Crystal; Space group; Method; Average volume per atom [A^3/atom]
Cd₂O(OH)₂; P-3m1; r2SCAN+D4; 10.9
NaCu2Te2; P-3m1; LDA; 21.9